| Formula | Symmetry | System | experiment | Method | Remark | Result |
|---|---|---|---|---|---|---|
| Sc2BiAlO6 | P-6m2 | - | - | SevenNet-l3i5+D3(BJ) (machine-learned potential) | - | cell volume per atom 13 Å^3/atom |
| Mo₂S₆W | Cm, monoclinic | +3% biaxial strain parallel to (001), zero out-of-plane strain | - | PBE+D3(BJ) | - | orientationally averaged effective hole mass (harmonic average) 0.823 m_0; elastic strain energy 25.96 meV atom⁻¹; mean in-plane stress σ_∥ (positive = tensile) 7.842 GPa |
| Ge₃N₈Si₃ | R3, rhombohedral | - | - | DFT-LDA | - | electron effective mass 0.49 m_0 |
| PbSnF4 | C2221 | +1% biaxial strain in the (010) plane | - | PET-OMAD-S (machine-learned potential) | - | elastic strain energy 0.905 meV atom⁻¹; mean in-plane stress σ_∥ (positive = tensile) 0.808 GPa |
| bcc Fe | Im-3m | - | shear modulus 81.6 GPa (bcc), Young's modulus 197 GPa (298 K), C11 228 GPa (single crystal, 298 K, adiabatic) | revPBE | - | average DOS within approximately ±0.2 eV of the Fermi level 0.981 states/eV per atom; mean Fermi velocity ⟨v_F⟩ 3.825 10⁵ m/s; spin polarization near the Fermi level 41.82 %; isotropic shear modulus μ (Hill approximation) 71.90 GPa; VRH Young's modulus 189.5 GPa; C11 252.4 GPa |
| MoSi₃Ti₃W₂ | I4mm, tetragonal | - | - | optB88-vdW | - | average DOS within approximately ±0.2 eV of the Fermi level 0.825 states/eV per atom |
| CSi | R-3m, rhombohedral | - | - | AM05 | - | min. optical phonon freq. at Γ (imag. as negative) 192.9 cm-1 |
| SiSn | C2/m, monoclinic | - | - | GGA-PBEsol | - | calculated direct band gap 0.326 eV |
| In2AlP2As | P3m1 | - | - | SevenNet-0 (machine-learned potential) | without LO-TO splitting | highest-frequency Γ mode without LO–TO splitting 384 cm-1 |
| SSe₃VZr | P3m1, trigonal | - | - | rev-vdW-DF2 | - | average DOS within approximately ±0.2 eV of the Fermi level 0.447 states/eV per atom; spin polarization near the Fermi level 65.61 %; maximum local spin moment 1.197 μ_B |
| PRu₄Sb | P4mm, tetragonal | - | - | PET-OMat-S (machine-learned potential) | - | C44 31.32 GPa; ν (Hill average) 0.361; polycrystalline P-wave velocity 5.209 km/s; polycrystalline shear wave velocity 2.431 km/s; θ_D^el 326.7 K |
| KBiF4 | R-3m | - | - | DFT-LDA | - | calculated VBM–CBM gap 4.6 eV |